{"formula": "α-quartz SiO2(0001), initially bare and closed by siloxane bridges, with 0.7 HF per nm² added", "case": "recoil ejection of SiF from the surface, T = 0 K, supercell area 1.44 nm², one trajectory following a 23.94 eV outward normal recoil of the whole SiF species, with its Si atom 1.52 Å deeper than the topmost atom and 3 Si–O bonds to the surface", "xc": "r2SCAN molecular dynamics", "SiF center-of-mass kinetic energy along the surface normal at 5.48 fs [eV]": 20.70, "SiF center-of-mass kinetic energy along the surface normal at 11.2 fs [eV]": 14.73, "SiF center-of-mass kinetic energy along the surface normal at 18.69 fs [eV]": 9.44, "SiF center-of-mass kinetic energy along the surface normal at 27.58 fs [eV]": 7.05, "SiF center-of-mass kinetic energy along the surface normal at 36.5 fs [eV]": 5.99, "SiF center-of-mass kinetic energy along the surface normal at 48.49 fs [eV]": 4.87}